First-principles data

r²SCAN predicts that interstitial Ag in a-SiOₓ with stoichiometry parameter x = 1.5 (defect charge 0, ensemble average over cells) (remark: the glass is a bond-switching model) has a total magnetic moment at the transition state of migration of 1 μB, a nearest-neighbor distance of Ag at the transition state of migration of 2.51 angstrom and a saddle-point strain energy of the amorphous network during migration of 0.90 eV.
r²SCAN predicts that N on Si's site near the interface of pseudomorphic Si0.75Ge0.25 on Si(001) (3.7 Å from interface 1 into the Si, bonded to 4 Si atoms) (remark: one site in one model; one charge is only metastable; the same calculation in HSE06 missed its lab check) has an ε(+1/0) − E<sub>VBM</sub>, Si<sub>0.75</sub>Ge<sub>0.25</sub> of -0.10 eV.
HSE06 gives Sc on Mg's site next to a vacancy of Mg in MgO (Fm-3m) (charge 0, spin 1/2, about Cs symmetry, nucleus: O with 5 Mg at 2.00 to 2.06 Å, 3.06 Å from the atom with the most spin, mean of 2 alike) (remark: HSE06, which gave the structure, may spread the hole too far) a ¹⁷O principal hyperfine coupling constant (smallest in magnitude) of 2.01 MHz, a principal component of A(¹⁷O) with the second-largest magnitude of 2.03 MHz, a principal component of A(¹⁷O) with the largest absolute value of -14.4 MHz and a core correction A<sub>1c</sub> to the ¹⁷O Fermi-contact hyperfine coupling of 4.43 MHz.
optB88-vdW//rev-vdW-DF2 predicts that the reaction 2 Ni(CH2CHCH2)Cp(g) + 7 Al(C2H5)3(g) → Ni2Al3(s) + 2 Al(CH2CHCH2)(C2H5)2(g) + 2 AlCp(g) + 17 C2H4(g) + 17/2 H2(g) (remark: this method missed its lab check, putting depositions too far uphill) has a reaction energy (electronic) of 12.19 eV, a ΔG<sub>rxn</sub> (200 °C, each gas at 1 bar) of -2.66 eV, a ΔG<sub>rxn</sub> (300 °C, each gas at 1 bar) of -5.26 eV and a ΔG<sub>rxn</sub> (400 °C, each gas at 1 bar) of -7.83 eV.